the transition state of the gas-phase addition RuOF4 + H2S → Ru(OH)(SH)F4, triplet path; ωB97X-D3(BJ) (remark: spin-contaminated); bond-breaking H···S distance: 1.53 Å; Mayer bond order of the breaking H–S bond: 0.60; incipient Ru–S bond distance: 2.48 Å; Mayer bond order of the developing ruthenium–sulfur bond: 0.71; incipient H–O bond distance: 1.29 Å; Mayer bond order of the developing hydrogen–oxygen bond: 0.33